Computed values

Calculations on AgZn5 (Cmmm, #65) with RPA@r2SCAN yield an E_form of 0.0 eV per atom.

Calculations on Ti2IrGa3 (R-3m, #166) with PBEsol yield an E_form of -0.5 eV per atom.

Calculations on K3Na2AuO2Te (P-4m2, #115) with HSE06 yield an E_form of -1.0 eV per atom.

With rev-vdW-DF2, we obtain for Ge2MnTe4 (R-3m, #166) an E_form of -0.1 eV per atom.